Computed values

monoclinic Ba2YbB2O6Cl(101) surface (P21/m), terminated by Cl over 2 O by DFT-r2SCAN → E_SS − E_V (filled surface states) 0.25 eV, mean tensile surface stress (τ_11 + τ_22)/2 0.3 N/m
CaGa2O4 (Pna21), (100) surface, ending in 3 O over CaO by DFT-r2SCAN → E_SS − E_V (filled surface states) 0.90 eV, depth of empty surface states below the conduction band minimum 0.25 eV, mean tensile surface stress (τ_11 + τ_22)/2 -0.4 N/m
rhombohedral GaSc3O6(14-50) surface (R-3), terminated by O over Sc3O5 by DFT-r2SCAN → E_SS − E_V (filled surface states) 0.93 eV, depth of empty surface states below the conduction band minimum 0.89 eV, mean tensile surface stress (τ_11 + τ_22)/2 0.1 N/m
SrSeO3 (Pnma), (010) surface, ending in O over SrSeO by DFT-r2SCAN → E_SS − E_V (filled surface states) 0.19 eV, mean tensile surface stress (τ_11 + τ_22)/2 -0.5 N/m
orthorhombic zirconium molybdate(110) surface, terminated by O over O, O and Mo by DFT-r2SCAN → E_SS − E_V (filled surface states) 1.02 eV, mean tensile surface stress (τ_11 + τ_22)/2 0.5 N/m
cubic Sm3RbF10(100) surface (Fm-3m), terminated by Sm over half a plane of Rb and 4 F by DFT-r2SCAN (remark: 4f levels left out) → E_SS − E_V (filled surface states) 0.12 eV, depth of empty surface states below the conduction band minimum 0.36 eV, mean tensile surface stress (τ_11 + τ_22)/2 0.2 N/m
orthorhombic BiMg2O6P(010) surface (Cmcm), terminated by 2 O over P by DFT-r2SCAN → E_SS − E_V (filled surface states) 0.96 eV, depth of empty surface states below the conduction band minimum 0.12 eV, mean tensile surface stress (τ_11 + τ_22)/2 -0.2 N/m
vacancy-ordered double perovskite cesium hexachloroplatinate(110) surface, terminated by 2 Cl over Cs2PtCl2 by r2SCAN+rVV10 → E_SS − E_V (filled surface states) 0.23 eV, mean tensile surface stress (τ_11 + τ_22)/2 0.0 N/m
monoclinic C7H9BrCuN(100) surface (C2/c), terminated by 2 H over 2 H and 2 C by r2SCAN+rVV10 → E_SS − E_V (filled surface states) 0.12 eV, mean tensile surface stress (τ_11 + τ_22)/2 0.1 N/m
orthorhombic yttrium chromite(100) surface, terminated by 2 O over Y by r2SCAN+U → E_SS − E_V (filled surface states) 0.31 eV, depth of empty surface states below the conduction band minimum 0.54 eV, mean tensile surface stress (τ_11 + τ_22)/2 0.5 N/m
tetragonal PdCs2H4(201) surface (P42/mnm), terminated by H over half a plane of Cs, H and Pd by r2SCAN+rVV10 → E_SS − E_V (filled surface states) 0.36 eV, mean tensile surface stress (τ_11 + τ_22)/2 0.2 N/m
orthorhombic lithium tantalate(001) surface (Pnma), terminated by O (out of 3 O) over half a plane of Li, Ta, 3 O, 2 O (out of 3 O) and Ta by DFT-r2SCAN → E_SS − E_V (filled surface states) 0.58 eV, mean tensile surface stress (τ_11 + τ_22)/2 -3.2 N/m
orthorhombic ScCuSrTe2S(011) surface (Cmcm), terminated by Cu over Te by DFT-r2SCAN → E_SS − E_V (filled surface states) 0.31 eV, mean tensile surface stress (τ_11 + τ_22)/2 0.8 N/m
monoclinic SrGe2O5(011) surface (C2/c), terminated by O over O, O and SrO by DFT-r2SCAN → E_SS − E_V (filled surface states) 0.25 eV, mean tensile surface stress (τ_11 + τ_22)/2 0.0 N/m
trigonal TcCs2F6(01-11) surface (P-3m1), terminated by 2 F over F by DFT-r2SCAN → E_SS − E_V (filled surface states) 0.25 eV, mean tensile surface stress (τ_11 + τ_22)/2 0.2 N/m
M'-thulium tantalate(001) surface, terminated by half a plane of O over half a plane of O and O by DFT-r2SCAN (remark: 4f levels left out) → E_SS − E_V (filled surface states) 0.26 eV, mean tensile surface stress (τ_11 + τ_22)/2 2.1 N/m
triclinic K2In2B2P4O18H2(001) surface (P-1), terminated by O over K by DFT-r2SCAN → E_SS − E_V (filled surface states) 0.89 eV, depth of empty surface states below the conduction band minimum 0.13 eV, mean tensile surface stress (τ_11 + τ_22)/2 1.5 N/m
Tb2CuGe4O12 (P-1), (111) surface, ending in GeO over O by DFT-r2SCAN (remark: 4f levels left out) → E_SS − E_V (filled surface states) 0.31 eV, mean tensile surface stress (τ_11 + τ_22)/2 0.2 N/m
Sr3Fe2WO9 (C2/m), (001) surface, ending in half a plane of Fe2O2 over O by r2SCAN+U → E_SS − E_V (filled surface states) 0.58 eV, depth of empty surface states below the conduction band minimum 0.17 eV, mean tensile surface stress (τ_11 + τ_22)/2 0.9 N/m
AgCrSnS4 (Imma), (110) surface, ending in half a plane of Ag over S by DFT-r2SCAN → E_SS − E_V (filled surface states) 0.26 eV, mean tensile surface stress (τ_11 + τ_22)/2 1.0 N/m
rhombohedral V2CaBa2O8(01-12) surface (R-3m), terminated by O over Ba by DFT-r2SCAN → E_SS − E_V (filled surface states) 1.17 eV, mean tensile surface stress (τ_11 + τ_22)/2 2.0 N/m
trirutile-type Al2TeO6(110) surface, terminated by 3 O over Al4Te2O6 by DFT-r2SCAN → E_SS − E_V (filled surface states) 1.29 eV, depth of empty surface states below the conduction band minimum 1.55 eV, mean tensile surface stress (τ_11 + τ_22)/2 1.0 N/m
orthorhombic magnesium germanium nitride(010) surface (Pna21), terminated by N over MgGe by DFT-r2SCAN → E_SS − E_V (filled surface states) 0.27 eV, depth of empty surface states below the conduction band minimum 0.30 eV, mean tensile surface stress (τ_11 + τ_22)/2 -0.4 N/m
olivine-type Ca2SiSe4(110) surface, terminated by Se over Se by r2SCAN+rVV10 → E_SS − E_V (filled surface states) 1.57 eV, depth of empty surface states below the conduction band minimum 0.31 eV, mean tensile surface stress (τ_11 + τ_22)/2 0.4 N/m
melilite-type ZnSr2Ge2OS6(201) surface, terminated by S over S by DFT-r2SCAN → E_SS − E_V (filled surface states) 0.90 eV, mean tensile surface stress (τ_11 + τ_22)/2 0.3 N/m
tetragonal FeCu2SiSe4(101) surface (I-42m), terminated by half a plane of Fe over Se by DFT-r2SCAN → E_SS − E_V (filled surface states) 0.10 eV, mean tensile surface stress (τ_11 + τ_22)/2 -0.4 N/m
CaCu2F8 (I422), (112) surface, ending in F over 2 F by DFT-r2SCAN → E_SS − E_V (filled surface states) 0.58 eV, mean tensile surface stress (τ_11 + τ_22)/2 0.1 N/m
triclinic Na4Ge2Se5(123) surface (P-1), terminated by 0.5 Se (out of Na4Se5) over Ge, Na4Se4.5 (out of Na4Se5) and Ge by r2SCAN+rVV10 → E_SS − E_V (filled surface states) 0.75 eV, mean tensile surface stress (τ_11 + τ_22)/2 0.3 N/m
orthorhombic Ca2PO3N(100) surface (Pnma), terminated by CaN over half a plane of O, P and Ca by DFT-r2SCAN → E_SS − E_V (filled surface states) 0.74 eV, depth of empty surface states below the conduction band minimum 1.01 eV, mean tensile surface stress (τ_11 + τ_22)/2 1.2 N/m
monoclinic MgAg2F8(001) surface (P21/c), terminated by F (out of AgF) over F, Ag (out of AgF), F, F, Mg, F, F, AgF, F, F, AgF and F by DFT-r2SCAN → E_SS − E_V (filled surface states) 0.52 eV, mean tensile surface stress (τ_11 + τ_22)/2 1.2 N/m
tetragonal zinc titanium nitride(102) surface (I-42d), terminated by ZnTiN2 over ZnTiN2 by DFT-r2SCAN → E_SS − E_V (filled surface states) 0.35 eV, depth of empty surface states below the conduction band minimum 0.27 eV, mean tensile surface stress (τ_11 + τ_22)/2 0.4 N/m
monoclinic WCaSr2O6(10-1) surface, terminated by O over O by DFT-r2SCAN → E_SS − E_V (filled surface states) 0.43 eV, mean tensile surface stress (τ_11 + τ_22)/2 0.4 N/m